Simulation summary

Compound	System	Method	Remark	Shortest bond from adsorbate Cl to surface O [Å]	Shortest hydrogen bond (O-H···F, from the surface's H to the acceptor) [Å]	Largest change in Cl-F bond length on adsorption [Å]
ClF3 adsorbed on Ge(100)-(2×1), with one OH and one H on each dimer, and every OH on the same side of the row	coverage 0.78 per nm², intact	r2SCAN+rVV10	at best metastable, as a reacted form is lower in r2SCAN+rVV10	2.17	2.02	0.154